Calculated properties

Fe2Pd4Ni5 (space group C2/m) by DFT (PBEsol) → DOS near EF (about ±0.4 eV) 1.030 states/eV per atom, spin polarization ratio near the Fermi energy -50.74 %, largest on-site spin moment 2.935 μ_B
Ag4Sn2Se5 (space group C2/m), Ga_Sn center, site fraction 1/6 by DFT (r2SCAN) → ΔE_sub 0.08 eV
Cs4KH5, (11-20) film, about 9 Å thick (on the ordered crystal's own axes) by DFT (PBEsol) → EA 0.83 eV
InAl2NP2 (space group Imm2), neutral V_In center, supercell of 30 atoms by DFT (PBEsol) (remark: doubtful) → total magnetization of the cell 0.144 μ_B, largest on-site spin moment 0.033 μ_B